{"formula": "SnInAu2", "sg": "I-4m2, no. 119", "xc": "GGA-PBEsol", "remark": "doubtful: the cell is unstable against strain in DFT", "C11 [GPa]": 105.7, "C12 [GPa]": 96.93, "C13 [GPa]": 79.57, "C33 [GPa]": 98.57, "C44 [GPa]": -20.71}
{"formula": "GdGaAl3", "sg": "I4mm", "xc": "SevenNet-l3i5 (machine-learned potential)", "C11 [GPa]": 84.90, "C12 [GPa]": 59.38, "C13 [GPa]": 56.75, "C33 [GPa]": 108.3, "C44 [GPa]": -34.46}
{"formula": "IrPbKH6", "sg": "P3m1, no. 156", "xc": "PET-OMAD-S (machine-learned potential)", "C11 [GPa]": 48.48, "C12 [GPa]": 19.59, "C13 [GPa]": -0.14, "C33 [GPa]": 8.43, "C44 [GPa]": -12.80}
{"formula": "Nb2ZrSi2C5", "sg": "R3m, no. 160", "xc": "GGA-PBEsol", "remark": "doubtful: the cell is unstable against strain in DFT", "C11 [GPa]": 317.3, "C12 [GPa]": 116.0, "C13 [GPa]": 121.8, "C33 [GPa]": 328.4, "C44 [GPa]": -17.22}
{"formula": "ordered Mg0.25Hg0.75O", "sg": "P-43m, no. 215", "xc": "HSE", "remark": "doubtful: the cell is unstable against strain in DFT", "C11 [GPa]": 116.1, "C12 [GPa]": 98.15, "C44 [GPa]": -2.04}
{"formula": "BaMgIn2", "sg": "Fm-3m", "xc": "SOGGA11", "C11 [GPa]": 39.66, "C12 [GPa]": 16.49, "C44 [GPa]": -10.86}
{"formula": "ordered CaSn0.5Ge0.5P2", "sg": "I-4, no. 82", "xc": "PET-MAD-S 1.6 (machine-learned potential)", "remark": "doubtful: the cell is unstable against strain in DFT", "C11 [GPa]": 121.8, "C12 [GPa]": 47.99, "C13 [GPa]": 39.11, "C33 [GPa]": 37.20, "C44 [GPa]": 22.14}
{"formula": "SnCu4Sb", "sg": "P4/mmm, no. 123", "xc": "GGA-PBEsol", "remark": "doubtful: the cell is unstable against strain in DFT", "C11 [GPa]": 97.84, "C12 [GPa]": 123.4, "C13 [GPa]": 76.37, "C33 [GPa]": 264.2, "C44 [GPa]": 29.37}